| formula | symmetry | system | method | remark | result | measured |
|---|---|---|---|---|---|---|
| perovskite CaMnO3 | Pnma, #62 | substitutional nitrogen on the oxygen site (5-fold site), doped with 8.33% nitrogen | PBEsol+U | not the ground state; doubtful | total spin moment m_s of the cell 11 μ_B; maximum site-projected spin moment 2.607 μ_B | - |
| 2H-Se2W | P63/mmc, #194 | - | DFT-HSE06 | doubtful: the step to a band edge, which was taken from another method's bands, may not hold here | calculated widest gap in the density of states around E_F 1.395 eV; calculated energy separation between the highest filled and lowest empty states 1.395 eV | band gap = 1.2 eV (indirect) |
| WGeSi | I4mm | - | r2SCAN+SOC | - | D(E) averaged from about 0.4 eV below to about 0.4 eV above E_F 0.150 states/eV per atom | - |
| hexagonal Mg3Sr | P63/mmc, #194 | - | DFT-PBE | - | enthalpy of formation -0.01 eV atom⁻¹ | - |
| monoclinic RhSi | P21/c, #14 | (010) face, 4.6 Å slab | DFT-PBE | - | specific surface energy 1.47 J/m^2 | - |
| monoclinic AlB5N6 | Cm, #8 | neutral missing nitrogen atom (site 6 of 6), cell size N_atoms = 36 | HSE06@PBE | - | calculated widest gap in the density of states around E_F 2.935 eV; calculated energy separation between the highest filled and lowest empty states 0.676 eV; total spin moment m_s of the cell 0.999 μ_B; maximum site-projected spin moment 0.043 μ_B | - |
| zinc-blende CdSe | F-43m | Al substituting for Cd, 1 in 16 | DFT-PBE | - | substitution energy 0.23 eV | - |
| tetragonal ordered Mg0.5Cd0.5Te | I-42d, #122 | (110) face, 9.1 Å slab | optB88-vdW | doubtful: it includes the strain energy of another functional's geometry | specific surface energy 0.40 J/m^2 | - |